Simulation summary

formula	symmetry	system	theory	remark	result
bare TiSi2 (001) substrate (C54 phase)	-	C atom (bonded to O and Mo, and to Ti of the surface) of intact adsorbed Mo(CO)6, adsorbed at an areal density of 0.64/nm²	RPBE ΔSCF on r2SCAN+rVV10 geometries	not checked against measurements; the thin slab distorts; the surface is metastable, as it has a lower form; at best metastable, as a reacted form is lower	C 1s core-level shift (work function of the adsorbate-free surface added) with respect to C bound to O and Mo in gaseous molybdenum hexacarbonyl -3.95 eV
gaseous InMe2(NCO)	-	name: (isocyanato)dimethylindium	binary-encounter-Bethe (BEB) theory on G0W0 levels//ωB97X-D3(BJ)	this method missed its lab check	peak total electron-impact ionisation cross-section 15.4 Å²
MIM capacitor with TiN(001) electrodes, amorphous HfO2 and amorphous SiO2 dielectrics and 1.7 added O per nm²	-	O vacancy (4.1 Å into the amorphous SiO2 from the electrode's outer plane; nearest its centre are Si at 1.3 Å, Si at 1.5 Å and O at 2.4 Å) in a stack	PBEsol on r2SCAN geometries	atoms' shifts narrowly missed their lab check; one small model of the interface; the stack has a lower, rebuilt form	initial-state Si 2p binding energy shift due to the defect, for a single atom 1.3 Å from the defect centre -0.15 eV; initial-state Si 2p binding energy shift due to the defect, for a single atom 1.5 Å from the defect centre -0.17 eV; mean initial-state O 1s core-electron binding energy shift (ΔCEBE) induced by the defect on 2 atoms lying 2.4 Å from its centre 0.02 eV; initial-state O 1s binding energy shift due to the defect, for a single atom 2.5 Å from the defect centre 0.06 eV; initial-state O 1s binding energy shift due to the defect, for a single atom 2.6 Å from the defect centre 0.03 eV; initial-state O 1s binding energy shift due to the defect, for a single atom 2.7 Å from the defect centre -0.08 eV
adsorbate-free wurtzite-type ZnO(10-10)	-	O atom (in C2H3O2; bonded to C, and to Zn of the surface; one of 2 alike) of reacted acetic acid (split into C2H3O2 (on Zn) and H (on O)), adsorbed at an areal density of 0.75/nm²	PBEsol ΔSCF on r2SCAN+rVV10 geometries	other products may be lower	O 1s core ionization energy (relative to the vacuum level of the surface with no adsorbate, calibrated using one experimental peak) 537.05 eV; ΔBE(O 1s) vs. the substrate peak 1.43 eV
C	Fd-3m	Al on C's site next to interstitial C, charge -2, spin 1/2, about Cs symmetry, nucleus: Al with 5 C at 1.80 to 2.04 Å, part of the defect, 2.4 Å from the atom with the most spin	HSE06	the isotropic part lacks core polarization	smallest-magnitude principal component of A(²⁷Al) 2.43 MHz; intermediate-magnitude principal component of A(²⁷Al) 2.71 MHz; aluminum-27 A-tensor principal value with the largest magnitude 5.52 MHz
one F atom on free-standing pristine graphene	-	-	HSE06-D3(BJ) on r2SCAN+rVV10 geometries	r2SCAN+rVV10 missed the one such barrier measured; bonds of the sheet break open; the atom probably desorbs more easily than it passes; partly strain, at r2SCAN+rVV10's lattice constant	energy barrier for passing through the sheet from the landing site 9.41 eV
amorphous In-Zn mixed oxide with a molar In-to-Zn ratio of 2:1	-	O atom (bonded to 2 In and 2 Zn; 2.78 Å from the defect) at an O vacancy with one H 3.3 Å away (charge -1; as H on metal; the missing O was bonded to 3 In and 1 Zn; the metals nearest to the vacant site are In at 1.8 Å, In at 1.9 Å, In at 2.0 Å, In at 3.4 Å and In at 3.5 Å)	r2SCAN	such values missed their lab check; a learned potential made the glass; metals trap two of the electrons, and in HSE06 such forms are almost never as stable as charge +1	¹⁷O NMR quadrupolar coupling parameter C_Q -2.37 MHz; ηQ 0.58
(111) CaTiO3/CaZrO3 perovskite SL	-	alternating 3 and 1 cation layers, zero-stress cell, space group P21/c, pseudocubic axes a ≤ b ≤ c, single domain, 0 K, constant strain	r2SCAN+rVV10 with PBEsol's Born charges and ε∞	this method missed its lab check; r2SCAN+rVV10 overestimates undoped CaTiO3's permittivity	mean static relative permittivity 136; static k value (out of plane) 111; static dielectric tensor component εaa 125; static κ along the b axis 141; static dielectric tensor component εcc 141
In replacing Al near the interface of an amorphous Al2O3 layer on amorphous InGa3Zn2O8	-	0.0 Å deep in the a-InGa3Zn2O8 layer measured from interface 2, bonded to 4 O	r2SCAN	one site in one model; shallow levels aren't counted	stable charge state at the a-InGa3Zn2O8 VBM 1 e; stable defect charge for the Fermi level at the bottom of the conduction band of amorphous InGa3Zn2O8 0.00 e
Ge(111) with each topmost Ge atom capped by a single H	-	band of the antisymmetric Hf-N stretch of N bonded to two C and Hf (mixed with the rock of CH3 bonded to N; symmetric N-C stretch of CH3 bonded to N; 2 modes per cell) at the reacting site after the step Ge-H* + Hf(NMe2)4 → Ge-Hf(NMe2)3* + HNMe2, simulation cell of 1.2 nm²	r2SCAN+rVV10	the product may have lower forms	intensity-weighted band centre (harmonic) 543 cm^-1; harmonic freq. (deuterated, H → D) 482 cm^-1
amorphous 2:1:2 indium-gallium-zinc oxide	-	Zn atom (neighbours O at 1.87, 1.94, 1.99 and 2.23 Å; nearest metal Zn at 2.62 Å), sample 5, generated by quenching, no defect introduced	HSE06 ΔSCF on r2SCAN geometries	not checked against measurements; a learned potential made the glass	Zn 2p core-level shift (CLS) from the mean Zn binding energy in the pristine film 0.27 eV
amorphous In-Ga mixed oxide with a molar In-to-Ga ratio of 2:1	-	O atom (neighbours In at 2.02 Å (which has 5 O), In at 2.04 Å (5 O), In at 2.14 Å (6 O)), non-defective cell, melt-quench realization 6, spectrum broadened by 1 eV, photon energies calibrated using the experimental ZnO peak	LAK with a full core hole on r2SCAN geometries	not checked against measurements; a learned potential made the glass	cross section at the 1st of 4 maxima in the O K-edge NEXAFS spectrum 0.84 Mb; O K-edge XAS peak cross-section (peak 2 of 4) 0.74 Mb; O K-edge XANES peak cross-section (peak 3 of 4) 0.79 Mb; absolute height of the 4th of 4 oxygen K-edge XAS peaks 0.32 Mb
amorphous Ga2O3	-	reaction Ga-O + HF → Ga-F + H-O of one molecule with one Ga-O bond, at one 1.84 Å bond picked as typical, with the attacked Ga bonded to 5 O, and the leaving O to 3 Ga at angles of 99° and 129° to the bond	r2SCAN+rVV10	this method missed its lab check on reaction energies; a learned potential made the glass; other bonds change too; the search is unsure in glasses with a metal; the attacked bond doesn't fully break	reaction free energy ΔG (T = 25 °C, p = 1 bar for each gas) -0.11 eV; reaction free energy ΔG (T = 400 °C, p = 1 bar for each gas) 0.47 eV; reaction free energy ΔG (T = 900 °C, p = 1 bar for each gas) 1.21 eV
Cl/Ge(001)-(2×1)	-	reaction AsH3(g) + Cl* → AsH2* + HCl(g) (exchange with a surface group; the two bonds swap partners) at a surface Sn atom next to Ge, surface supercell of 2.56 nm²	transition-state theory on r2SCAN+rVV10	not checked against measurements	log10(rate/s⁻¹) per free site from the gas at 1 Torr, 300 °C -3.3; log10(rate/s⁻¹) per free site from the gas at 1 Torr, 400 °C -2.5; log10(rate/s⁻¹) per free site from the gas at 1 Torr, 500 °C -1.9; log10 k_ads→TS (k in s⁻¹) at 300 °C 5.6
amorphous 1:1:4 indium-gallium-zinc oxide	-	Zn atom (bonded to 3 O and 1 H; to 4 O without the defect; 1.43 Å from the defect) at an O vacancy holding one H (charge -1; as H on metal; the missing O was bonded to 1 Ga and 2 Zn; nearest metals Zn at 1.4 Å, Ga at 1.8 Å, Zn at 2.0 Å, Zn at 3.4 Å and In at 3.6 Å)	r2SCAN	not checked against measurements; a learned potential made the glass; it may ionize in a larger cell; metals trap two of the electrons, and in HSE06 such forms are almost never as stable as charge +1; without the cell's charged background, about 0.2 eV higher per unit of positive charge; with the core hole its sign may differ	initial-state zinc 1s core-electron binding energy minus its mean value in the film without defects 0.47 eV; change in the atom's initial-state Zn 1s binding energy on introducing the defect 0.78 eV
gallium nitride	-	P_N–Al_Ga center, spin magnetic moments of 1 and 0 μB in charge states +1 and 0, respectively	HISS	the pair isn't bound at some charges	mass-weighted structural difference ΔQ = (Σ mi ΔR_i²)^½ between charge states +1 and 0 1.41 amu^½ Å; max. atomic displacement, +1/0 0.10 angstrom